Computed values

Q: What does OFR2 give for a (110) slab of ReO3-type calcium zirconium hexafluoride (12.0 Å slab) (remark: doubtful: it includes the strain energy of another functional's geometry)?
A: The surface formation energy is 0.57 J m-2.

Q: What does SG4 give for a (001) slab of Ba2Pb in Pnma, orthorhombic (10.6 Å slab) (remark: doubtful: it includes the strain energy of another functional's geometry)?
A: The surface formation energy is 0.62 J m-2.

Task: estimate the DFT (LDA) result for the (010) surface of Ti2Ta2Zn in Fmmm (8.7 Å film) (remark: doubtful: it includes the strain energy of another functional's geometry).
Answer: surface formation energy 2.35 J m-2

Q: What does DFT-HSE06 give for a (111) slab of Co3Ni in Pm-3m, cubic (8.0 Å slab) (remark: doubtful: it includes the strain energy of another functional's geometry)?
A: The surface formation energy is 1.60 J m-2.

Task: estimate the DFT-HSE06 result for a (10-11) slab of Ag4Sn2Se5 in R-3m, rhombohedral (3.6 Å slab) (remark: doubtful: it includes the strain energy of another functional's geometry).
Answer: surface formation energy 0.24 J m-2

Q: What does PET-MAD-S 1.6 (machine-learned potential) give for the (001) surface of FrGaS2 in C2/c (5.4 Å film)?
A: The surface formation energy is 0.41 J m-2.

Q: What does PET-OMat-S (machine-learned potential) give for a (11-20) slab of Co3PtNi2 in P3m1, trigonal (3.8 Å slab)?
A: The surface formation energy is 2.21 J m-2.

Task: estimate the mBEEF result for the (100) surface of Gd2S3-type Sc2O3 in Pnma (5.6 Å film) (remark: doubtful: it includes the strain energy of another functional's geometry).
Answer: surface formation energy 0.70 J m-2